{"compound": "diamond cubic Si", "space_group": "Fd-3m", "system": "Al on Si's site next to Au on Si's site, charge -1, spin 1/2, about Cs symmetry, nucleus: Si with 3 Si at 2.32 to 2.36 Å and 1 Au at 2.36 Å, 4.11 Å from the atom with the most spin", "method": "DD-PBE0 on HSE06 geometries", "remark": "rough, as it's sensitive to the k-mesh; the isotropic part lacks core polarization", "²⁹Si a_iso [MHz]": 18.9, "axial component b of the ²⁹Si hyperfine tensor (A∥ = a + 2b) [MHz]": 1.19}
{"compound": "monoclinic HfO2", "space_group": "P21/c", "system": "interstitial Ti, net spin 1 μB at charge -1 and 0 μB at charge -2", "method": "DD-r²SCAN", "remark": "such values missed their lab check", "vertical optical ionization energy, electron to the conduction band, initial charge state -2 [eV]": 1.21}
{"compound": "α-quartz silica", "system": "Si-site vanadium, charge -1, spin 1, about C2 symmetry, nucleus: V with 4 O at 1.86 Å, part of the defect and with the most spin", "method": "DD-PBE0 on HSE06 geometries", "Voronoi spin population of the atom [electrons]": 1.834}
{"compound": "undercoordinated Si atom with three Si neighbours near the interface of a HfO₂/SiO₂ stack on Si(001)", "system": "0.6 Å into the Si from interface 4, the lower (001) face of Si against SiO2, total charge 0, reaction: Si• + NH3 → Si-NH2 + H", "method": "HISS", "remark": "one path at one site in one model; the bonds that change differ from those named; the released atom ends up bonded, not free; the products have a lower arrangement; not checked against measurements", "activation energy for the reverse reaction, E_a,r [eV]": 0.50, "reaction energy ΔE_r (E_FS − E_IS) [eV]": 1.07}